DFT results

bond cleavage in CH3CH(CH3)OH* yielding CH3CH(CH3)O* and H* on the (110) facet of Mo after preadsorption of 2.3 C5H4Et per nm² (periodic surface cell of 1.75 square nanometres) was studied in optB88-vdW//rev-vdW-DF2 (remark: the same calculation in rev-vdW-DF2 missed its lab check on clean surfaces' barriers; the clean surface's cell may differ in width), where its energy of the transition state less that on the clean surface, both relative to the gas equals 0.34 eV. Within r2SCAN+rVV10//rev-vdW-DF2, the reaction Ti(N(CH3)2)3(Cp)* → Ti(CH3NCH2)(N(CH3)2)2(Cp)* + H* on Si-terminated C54-TiSi2(111) precovered with 3.3 N(CH3)2 per nm² (periodic surface cell of 1.82 square nanometres) (remark: the same calculation in rev-vdW-DF2 missed its lab check on clean surfaces' barriers; the surface itself rearranges; it binds differently on the clean surface) is found to have an energy of the transition state less that on the clean surface, both relative to the gas of 1.05 eV. Within RPBE//rev-vdW-DF2, the reaction RhCp(CO)2* → Rh(cyclo[CCHCHCHCH])(CO)2* + H* on Rh(211) precovered with 7.9 O per nm² (periodic surface cell of 1.78 square nanometres) (remark: the layer rearranges into a higher form than its reference, and a lower one may exist; the clean surface was searched harder than the layer) is found to have an energy of the transition state less that on the clean surface, both relative to the gas of 3.43 eV. CH3CCCCH2* dissociation to CH3CC* and CH2C* on Al–Rh-terminated RhAl(110) with an adlayer of 15.8 Al atoms nm⁻² (periodic surface cell of 1.01 square nanometres) was studied in r2SCAN+rVV10//rev-vdW-DF2 (remark: the same calculation in rev-vdW-DF2 missed its lab check on clean surfaces' barriers; the surface itself rearranges; the clean surface was searched harder than the layer; only an estimate, as no saddle converged), where its energy of the transition state less that on the clean surface, both relative to the gas equals 0.20 eV. the reaction AlCl2F* → AlCl2* + F* on Al/Ir-terminated IrAl(110) precovered with 11.7 F per nm² (periodic surface cell of 1.02 square nanometres) was studied in optB88-vdW//rev-vdW-DF2 (remark: the same calculation in rev-vdW-DF2 missed its lab check on clean surfaces' barriers; the layer has a lower arrangement that the search missed; the surface itself rearranges; the layer rearranges into a higher form than its reference, and a lower one may exist; may include a further rebuilding of the surface; only an estimate, as no saddle converged; the clean surface's value is doubtful), where its energy of the transition state less that on the clean surface, both relative to the gas equals 0.95 eV. Within optB88-vdW//rev-vdW-DF2, Ta(CH3)3Cl2(ads) → Ta(CH3)3Cl(ads) + Cl(ads) on Al3Ta(110) (Al termination, H precoverage 17.2 nm⁻²) (periodic surface cell of 1.4 square nanometres) (remark: the same calculation in rev-vdW-DF2 missed its lab check on clean surfaces' barriers; the barrier may be too high, as the path starts above the reactants' lowest state; the surface itself rearranges; the layer rearranges into a higher form than its reference, and a lower one may exist; the search may have missed a lower arrangement of the layer; may include a further rebuilding of the surface; it binds differently on the clean surface) is found to have an energy of the transition state less that on the clean surface, both relative to the gas of 0.46 eV. the reaction Si3H8* → SiH3SiH2* + SiH3* on Si-terminated CoSi2(111) precovered with 3.4 (EtCp) per nm² (periodic surface cell of 1.49 square nanometres) was studied in optB88-vdW//rev-vdW-DF2 (remark: the same calculation in rev-vdW-DF2 missed its lab check on clean surfaces' barriers; the layer has a lower arrangement that the search missed; only an estimate, as no saddle converged; the clean surface's cell may differ in width; it binds differently on the clean surface), where its energy of the transition state less that on the clean surface, both relative to the gas equals 2.18 eV. SiH2Cl2* → SiHCl2* + H* on Co/Si-terminated CoSi(100) with 0.6 iPr-dad per nm² (1.56 nm² cell, iPr-dad: 1,4-diisopropyl-1,4-diazabutadiene) was studied in optB88-vdW//rev-vdW-DF2 (remark: the same calculation in rev-vdW-DF2 missed its lab check on clean surfaces' barriers; the clean surface's value is doubtful; the clean surface's cell may differ in width), where its energy of the transition state less that on the clean surface, both relative to the gas equals -0.30 eV. Within RPBE//rev-vdW-DF2, (CH3)2NNH2* → CH3N(CH2)NH2* + H* on ethylbenzene-precovered Ru(0001) (1.3 molecules/nm²) (1.59 nm² cell, PhEt: ethylbenzene) (remark: the clean surface's cell may differ in width) is found to have an energy of the transition state less that on the clean surface, both relative to the gas of 0.96 eV. the reaction Ni(CH2CHCH2)(Cp)* → Ni(cyclo[CCHCHCHCH])(CH2CHCH2)* + H* on Ni-terminated δ-Ni2Si(100) (axes b < a < c) precovered with 13.4 Si per nm² (periodic surface cell of 1.05 square nanometres) was studied in optB88-vdW//rev-vdW-DF2 (remark: the same calculation in rev-vdW-DF2 missed its lab check on clean surfaces' barriers; the surface itself rearranges; DFT didn't follow the whole path; it binds differently on the clean surface), where its energy of the transition state less that on the clean surface, both relative to the gas equals 0.54 eV. Within rev-vdW-DF2, the reaction Ni(dmap)2* → Ni(CH3N(CH3)CHCH(CH3)O)(dmap)* + H* on Ni/Si-terminated NiSi(111) precovered with 3.9 CH3 per nm² (1.54 nm² cell, dmap: 1-dimethylamino-2-propoxide) (remark: this method missed its lab check on clean surfaces' barriers; the layer rearranges into a higher form than its reference, and a lower one may exist; the clean surface was searched harder than the layer) is found to have an energy of the transition state less that on the clean surface, both relative to the gas of 2.06 eV. WOF4* + H* → WOF3* + HF* on Si-terminated tetragonal WSi2(112) at a precoverage of 7.2 H/nm² (periodic surface cell of 1.24 square nanometres) was studied in RPBE//rev-vdW-DF2 (remark: it binds differently on the clean surface), where its energy of the transition state less that on the clean surface, both relative to the gas equals 0.20 eV. decomposition of NH2* to NH* + H* on Ru/Si-terminated RuSi(110) in the CsCl structure type, preloaded with 14.4 Si/nm² (periodic surface cell of 0.97 square nanometres) was studied in optB88-vdW//rev-vdW-DF2 (remark: the same calculation in rev-vdW-DF2 missed its lab check on clean surfaces' barriers), where its energy of the transition state less that on the clean surface, both relative to the gas equals -0.76 eV. the reaction Ir(C2H4)2(acac)* → Ir(C2H4)2* + acac* on Ir(111) precovered with 11.2 Al per nm² (1.61 nm² cell, acac: acetylacetonate) was studied in r2SCAN+rVV10//rev-vdW-DF2 (remark: the same calculation in rev-vdW-DF2 missed its lab check on clean surfaces' barriers; the surface itself rearranges; the search may have missed a lower arrangement of the layer; DFT didn't follow the whole path; the clean surface's value is doubtful; it binds differently on the clean surface), where its energy of the transition state less that on the clean surface, both relative to the gas equals -1.34 eV. Within RPBE//rev-vdW-DF2, the reaction Mo((CH3)3CN)2(N(CH3)2)2* → Mo(CH3C(CH2)(CH3)N)((CH3)3CN)(N(CH3)2)2* + H* on Si-terminated tetragonal MoSi2(112) precovered with 4.8 Cl per nm² (periodic surface cell of 1.65 square nanometres) (remark: the surface itself rearranges; the layer rearranges into a higher form than its reference, and a lower one may exist; it binds differently on the clean surface) is found to have an energy of the transition state less that on the clean surface, both relative to the gas of 3.41 eV. Al(C2H5)3* → Al(C2H5)2* + C2H5* over Al3Sc(111) terminated by Al and Sc, Cl precoverage 6.9 nm⁻² (periodic surface cell of 1.16 square nanometres) was studied in optB88-vdW//rev-vdW-DF2 (remark: the same calculation in rev-vdW-DF2 missed its lab check on clean surfaces' barriers; the layer rearranges into a higher form than its reference, and a lower one may exist; it binds differently on the clean surface), where its energy of the transition state less that on the clean surface, both relative to the gas equals 0.75 eV.